Task: estimate the DFT-r2SCAN result for Na₂LiY₂B₃N₆ (space group Pn3̄m, No. 224).
Answer: high-frequency dielectric constant ε_∞ (r2SCAN) 4.56